At the r2SCAN+rVV10 level, Ge2BiInS5 (P3m1, no. 156) shows a single-crystal elastic constant C44 of 16.31 GPa and a Poisson's ratio (Hill) of 0.319.
At the PET-OMAD-S (machine-learned potential) level, WSeO6 (P4mm, no. 99) shows a single-crystal elastic constant C44 of 41.05 GPa, a Poisson's ratio (Hill) of 0.228, a polycrystalline longitudinal sound velocity of 5.789 km s⁻¹, a transverse acoustic velocity v_T in polycrystalline form of 3.437 km s⁻¹ and a Debye temperature from elastic wave velocities of 481.7 K.